{"formula": "ordered In1.5Al0.5O3", "sg": "Cm", "xc": "HSE06@PBE", "computed energy gap [eV]": 2.4}
{"formula": "Ba3GeSe4", "sg": "Pm-3m", "xc": "DFT (PBEsol)", "CBM effective mass [m_0]": 0.18}
{"formula": "MgBi", "sg": "P-6m2", "case": "-2% biaxial strain in the (0001) plane", "xc": "RPBE", "average DOS within approximately ±0.2 eV of the Fermi level [states/eV per atom]": 0.511, "mean Fermi speed [10⁵ m/s]": 10.69}
{"formula": "CdSeMoO6", "case": "sheet, +1.5% biaxial strain in its plane", "xc": "rSCAN", "orientationally averaged effective hole mass (harmonic average) [m_0]": 2.333}
{"formula": "ordered NbW0.5Mo1.5", "sg": "Cmm2", "case": "-3% biaxial (001) strain at constant perpendicular cell length", "xc": "DFT (PBE)", "⟨d_NN⟩ [Å]": 2.696, "min. W–1NN distance [Å]": 2.698, "maximum first-shell bond length around tungsten [Å]": 3.196}
{"formula": "PbNbO3", "sg": "Pm-3m", "xc": "PET-OMat-S (machine-learned potential)", "incompressibility [GPa]": 176}
{"formula": "GaAl3Te4", "sg": "I-42m", "xc": "r2SCAN meta-GGA", "computed energy gap [eV]": 0.0}
{"formula": "PbSi4", "sg": "R3m", "xc": "r2SCAN meta-GGA", "average DOS within approximately ±0.2 eV of the Fermi level [states/eV per atom]": 0.105}